Computed values

Ca2MnBr6, 2D form by DFT-LDA => E_vac − E_VBM 6.40 eV
tetragonal La2PoTe (P4/mmm) by LAK => DOS within ~0.4 eV of E_F 0.652 states/eV per atom
orthorhombic Ga2Al3As4Sb (Imm2) by r2SCAN-L => harmonic average of the effective mass of holes over crystal directions 0.202 m_0
trigonal CoAu2Cu3Sn6 (P3m1), V_{Cu}^{0} defect (next to 1 Au, 1 Cu and 6 Sn), supercell size: 36 atoms, reference: pure elements by DFT (PBEsol) => defect formation enthalpy ΔH_f 0.36 eV
orthorhombic Hf4NbMoC6 (Amm2) by PET-MAD-S 1.6 (machine-learned potential) => θ_D from elastic constants 499.5 K
rhombohedral ordered Fe2Se1.5S1.5 (R32) by SevenNet-0 (machine-learned potential) => volume 15.4 Å³ per atom
hexagonal WSTe (P-6m2), H_{i}^{0} defect, supercell size: 24 atoms, reference: pure elements by DFT-LDA (remark: doubtful: it includes the strain energy of another functional's geometry) => defect formation enthalpy ΔH_f 0.05 eV
cubic HfWZn4 (F-43m), V_{Zn}^{0} defect, supercell size: 24 atoms, reference: pure elements by r2SCAN meta-GGA => defect formation enthalpy ΔH_f 2.04 eV